{"formula": "Mg on CdSe(10-10)", "xc": "r2SCAN with HSE06 band edges", "remark": "this method failed a lab check: a barrier's change between two contacts on one III–V crystal; this method failed a lab check: a barrier's change between two nitrides or other such compounds on Si or Ge", "electron barrier [eV]": -0.357, "hole barrier [eV]": 1.77}
{"formula": "tetragonal Ta2Ni(101)/orthorhombic SrN6(011) interface", "xc": "r2SCAN+rVV10 with HSE06 band edges", "remark": "this method failed a lab check: a barrier's change between two metals on one substrate", "electron barrier [eV]": 1.46, "hole barrier [eV]": 3.46}
{"formula": "hexagonal C(0001)/cubic Rb2S(111) interface", "xc": "r2SCAN+rVV10 with HSE06 band edges", "remark": "this method failed a lab check: a barrier's change between two metals on one substrate", "electron barrier [eV]": 2.45, "hole barrier [eV]": 0.513}
{"formula": "trigonal PtSe2(0001)/orthorhombic MoO3(100) interface", "xc": "r2SCAN+rVV10 with HSE06 band edges", "remark": "this method failed a lab check: a barrier's change between two metals on one substrate", "electron barrier [eV]": 0.307, "hole barrier [eV]": 2.90}
{"formula": "Y on Cd2SeTe(001)", "xc": "r2SCAN with HSE06 band edges", "remark": "this method failed a lab check: a barrier's change between two contacts on one III–V crystal; this method failed a lab check: a barrier's change between two nitrides or other such compounds on Si or Ge", "electron barrier [eV]": -0.330, "hole barrier [eV]": 1.43}
{"formula": "TaSe2/1L-PdS2 junction", "xc": "r2SCAN+rVV10 with HSE06 band edges", "remark": "this method failed a lab check: a barrier's change between two contacts, against spectra", "electron barrier [eV]": 1.43, "hole barrier [eV]": 0.807}
{"formula": "monoclinic CuAl(001)/orthorhombic CaZrO3(001) interface, lattice match 2", "xc": "r2SCAN+rVV10 with HSE06 band edges", "remark": "this method failed a lab check: a barrier's change between two metals on one substrate", "electron barrier [eV]": 1.31, "hole barrier [eV]": 4.32}
{"formula": "cubic CoSi2(111)/monoclinic Nb2O5(100) interface", "xc": "r2SCAN+rVV10 with HSE06 band edges", "remark": "this method failed a lab check: a barrier's change between two metals on one substrate", "electron barrier [eV]": 0.335, "hole barrier [eV]": 3.77}
{"formula": "P63/mmc Cr2AlC(0001) on R3m InSe(0001), fit 2", "xc": "r2SCAN+rVV10 with HSE06 band edges", "remark": "this method failed a lab check: a barrier's change between two metals on one substrate", "electron barrier [eV]": 0.605, "hole barrier [eV]": 0.519}
{"formula": "tetragonal ZrH2(101)/tetragonal AgAlTe2(103) interface, lattice match 4", "xc": "r2SCAN+rVV10 with HSE06 band edges", "remark": "this method failed a lab check: a barrier's change between two metals on one substrate", "electron barrier [eV]": 0.960, "hole barrier [eV]": 1.00}
{"formula": "cubic LaSb(100)/tetragonal MgGeP2(110) interface", "xc": "r2SCAN+rVV10 with HSE06 band edges", "remark": "this method failed a lab check: a barrier's change between two metals on one substrate", "electron barrier [eV]": 0.688, "hole barrier [eV]": 1.40}
{"formula": "cubic Al(100)/orthorhombic BaZnOS(010) interface", "xc": "r2SCAN+rVV10 with HSE06 band edges", "remark": "this method failed a lab check: a barrier's change between two metals on one substrate", "electron barrier [eV]": 0.485, "hole barrier [eV]": 2.89}
{"formula": "Sn(100) on rock salt-structured CaO(001)", "xc": "r2SCAN+rVV10 with HSE06 band edges", "electron barrier [eV]": 2.53}
{"formula": "Ru(0001) on TiO2-terminated cubic perovskite-structured SrTiO3(001)", "xc": "r2SCAN+rVV10 with HSE06 band edges", "electron barrier [eV]": 0.352}
{"formula": "cubic Au(111)/cubic Cs2ZrCl6(111) interface", "xc": "r2SCAN+rVV10 with HSE06 band edges", "remark": "this method failed a lab check: a barrier's change between two metals on one substrate", "electron barrier [eV]": 1.70, "hole barrier [eV]": 3.22}
{"formula": "rhombohedral PtCoO2(01-12)/orthorhombic InS(101) interface", "xc": "r2SCAN+rVV10 with HSE06 band edges", "remark": "this method failed a lab check: a barrier's change between two metals on one substrate", "electron barrier [eV]": 0.799, "hole barrier [eV]": 1.09}